Calculated properties

Calculations on ZnCa3O4 (P4/mmm, #123) with r2SCAN yield an electron effective mass in the ab plane of 0.44 m_e and an electron effective mass along c of 0.40 m_e.

With r2SCAN, we obtain for WRb3O3F3 (R3, #146) an electron effective mass in the ab plane of 3.0 m_e and an electron effective mass along c of 7.1 m_e.

With r²SCAN+rVV10, we obtain for InF (Aem2, #39) an electron effective mass along b of 0.26 m_e, an electron effective mass along c of 0.27 m_e and an electron effective mass along a of 0.56 m_e.

With r²SCAN+rVV10, we obtain for NpLi2Rb2Te4 (C2/m, #12) an electron effective mass along b of 2.7 m_e, an electron effective mass at 8° from the normal to the bc plane of 7.2 m_e and an electron effective mass at 8° from the c axis of 24 m_e.

With r2SCAN, we obtain for RhCoTi2As2 (Pm, #6) an electron effective mass along a of 2.0 m_e and an electron effective mass along b of 2.6 m_e.

With r²SCAN+rVV10, we obtain for LaCe3O4Br4 (Amm2) an electron effective mass along a of 1.6 m_e, an electron effective mass along b of 1.8 m_e and an electron effective mass along c of 6.7 m_e.

With r²SCAN+rVV10, we obtain for GeVTe4 (Cmc21, #36) an electron effective mass along c of 0.99 m_e, an electron effective mass along a of 1.2 m_e and an electron effective mass along b of 8.7 m_e.

Calculations on CdCa4O5 (C2/m, #12) with r2SCAN yield an electron effective mass at 15° from the c axis of 0.50 m_e and an effective electron mass m*_e (⊥ to that direction) of 0.45 m_e.

Calculations on KScS2O8 (C2/m, #12) with r2SCAN yield an electron effective mass along b of 1.4 m_e and an electron effective mass along a of 9.5 m_e.

Calculations on NpLa2CaN4 (Fmm2, #42) with r2SCAN yield an electron effective mass along c of 0.49 m_e, an electron effective mass along a of 0.55 m_e and an electron effective mass along b of 6.6 m_e.

With r²SCAN+rVV10, we obtain for TlRb4I5 (Immm, #71) an electron effective mass along b of 0.19 m_e and an electron effective mass along a of 2.6 m_e.

Calculations on HBO2 (P21/c, #14) with r²SCAN+rVV10 yield an electron effective mass along an axis tilted 11 degrees from [101] of 0.48 m_e, an electron effective mass along an axis tilted 12 degrees from [10−1] of 0.60 m_e and an electron effective mass along b of 0.66 m_e.

With r²SCAN+rVV10, we obtain for VNbCu6Te8 (P-42m, #111) an electron effective mass in the ab plane of 1.6 m_e and an electron effective mass along c of 4.2 m_e.

With r²SCAN+rVV10, we obtain for PuLiRbS3 (Cmcm, #63) an electron effective mass along c of 2.6 m_e and an electron effective mass along a of 8.7 m_e.

With r²SCAN+rVV10, we obtain for ordered Mg0.5Hg0.5Te (R3m, #160) an electron effective mass in the ab plane of 0.063 m_e and an electron effective mass along c of 0.12 m_e.

Calculations on Ba2CaAl2As4 (C2/m) with r²SCAN+rVV10 yield an electron effective mass along b of 0.15 m_e, an electron effective mass at 5° from the c axis of 0.60 m_e and an electron effective mass at 5° from the normal to the bc plane of 1.2 m_e.